DFT results

r2SCAN+U run on K3WF8 [Cmc2_1] finished: electrons per atom (filled shells, K 3p) = 6.0, band centre from the valence band top (filled shells, K 3p) = -11.74 eV, electrons per atom (filled shells, W 5d) = 2.9, band centre from the valence band top (filled shells, W 5d) = -5.67 eV, electrons per atom (filled shells, F 2p) = 5.6, band centre from the valence band top (filled shells, F 2p) = -4.43 eV